Computed values

hexagonal Rb₂Te₂ (#189) by r2SCAN+rVV10 and r2SCAN => maximum longitudinal piezoelectric stress coefficient 0.02 C/m², maximum d33 over all directions 1.6 pC/N, largest shear component of the piezoelectric strain tensor 3.3 pC/N, abs(dh) 0.0 pC/N, piezoelectric voltage constant g33 maximized over crystal orientation 40.1 mV m/N, highest electromechanical coupling constant K² (thickness mode) 0.0 %